Calculated properties

Rb3Sr2SbO6 in C2/m / r2SCAN meta-GGA / EFG tensor eigenvalue Vzz for Sr 11.2 ×10²¹ V/m² / EFG asymmetry parameter η at the Sr site 0.04 / modulus of the strontium nuclear quadrupole coupling e²Qq/h 82.5 MHz / maximum strontium nuclear quadrupole resonance (NQR) frequency 13.7 MHz / EFG tensor eigenvalue Vzz for Sb 1.49 ×10²¹ V/m² / EFG asymmetry parameter η at the Sb site 0.35
Ba2Cu2RhO6 in C2/m / r²SCAN+U / magnetic moment 0.27 Bohr magnetons per atom
Cu2RhBr6 in C2/m / r²SCAN+U+rVV10 / cell volume per atom 23.9 Å^3/atom
BiP5O14 in Pnma / r2SCAN meta-GGA / me*[001] 1.4 m₀ / electron effective mass along the b axis 6.2 m₀ / me* along a 7.8 m₀